DFT results

reduced-density amorphous InGaZnO<sub>4</sub> (ρ = 4.75 g cm⁻³), Ga atom (with a share of the trapped electrons; neighbours O at 1.83, 1.93 and 2.04 Å; nearest metal In at 2.81 Å; 1.52 Å from the defect) at an O vacancy (charge 0; the missing O was bonded to 1 In and 2 Ga; nearest metals Ga at 1.5 Å, In at 1.9 Å, Ga at 2.7 Å, Zn at 3.2 Å and Zn at 3.3 Å) by DFT (r2SCAN) (remark: not checked against measurements; a learned potential made the glass; with the core hole its sign may differ) -> Ga 1s XPS binding energy shift (initial-state approximation) referenced to the mean of all Ga sites in the defect-free film 0.11 eV, Ga 1s BE shift (initial state only, same atom, defective minus pristine) -0.02 eV